Simulation summary

compound & case & functional & remark & greatest force pulling the departing fragment back [eV/Å] & rise of the departing fragment at the greatest force [Å] \\
\hline
hydrogen-terminated silicon (100)-(2×1) with singly capped dimer atoms and 1.7 × 10¹⁴ cm⁻² of bromine in place of hydrogen & recoil ejection of SiBr from the surface, kick along the outward normal to the group SiBr as a whole, which has 3 Si-Si bonds to the surface and whose Si lies 2.08 Å below the highest atom, 1.18 nm² cell at 0 K, one trajectory after a recoil of 19.06 eV, the departing fragment being the kicked atoms with any ligands that hung on them, less any that have broken away & r2SCAN molecular dynamics & - & 4.59 & 1.21 \\
a-HfO2, initially bare, with O swapped for 2 Br at 2.5 nm⁻² & recoil ejection of HfBr from the surface, outward-normal kick to the whole HfBr group incl. shared ligands, 3 Hf-O, 3 Hf-Br and 1 Br-Hf bonds to the surface, Hf 1.62 Å below the highest atom, 1.19 nm² cell, 0 K, one trajectory, 20.29 eV recoil, departing fragment = kicked atoms plus ligands that stayed on them, minus any that broke away & r2SCAN molecular dynamics & a learned potential made the glass & 7.06 & 0.90 \\